When ferroelectric LiNbO3 in R3c (pressure: 1.5 GPa) is calculated with PBE, the minimum optical phonon frequency ω_min at the Γ point (imaginary modes negative) is 135.6 cm⁻¹.